Crystal & Case & Theory & Remark & Result \\
\hline
β-Si3N4(0001) with 6.0 NH2 and 6.0 NH per nm² & reaction NH2* + aniline → NHPh* + NH3 (surface group's replacement), 1.50 nm² cell & transition-state theory on r2SCAN+rVV10 & not checked against measurements & log10 of the rate constant of crossing the barrier in s⁻¹ (from the adsorbed state, 100 °C) -16.1; log10 of the rate constant of crossing the barrier in s⁻¹ (from the adsorbed state, 200 °C) -10.1; log10 of the rate constant of crossing the barrier in s⁻¹ (from the adsorbed state, 300 °C) -6.2; log10 of the rate constant of crossing the barrier in s⁻¹ (from the adsorbed state, 400 °C) -3.4 \\
otherwise clean Si(001)-2×1, strained by −3.0% in its plane & reaction SiH2Cl* → SiH2* + Cl* (decomposition of an adsorbed fragment; the group's Cl moves to a surface Si atom that is three or more bonds from its site, and its Si atom bonds to a surface Si atom that is two bonds from its site) at the two atoms of one dimer (Si-SiH2Cl and Si-Cl), 2.22 nm² cell & transition-state theory on RPBE//r2SCAN+rVV10 & r2SCAN+rVV10 missed its lab check on barriers; a state with two lone dangling bonds may have a lower, spin-polarized form; the reference surface relaxed to a lower form & log10 of the rate constant of crossing the barrier in s⁻¹ (400 °C) 7.2; log10 of the rate constant of crossing the barrier in s⁻¹ (600 °C) 8.2; log10 of the rate constant of crossing the barrier in s⁻¹ (800 °C) 8.8; log10 of the rate constant of crossing the barrier in s⁻¹ (1000 °C) 9.3 \\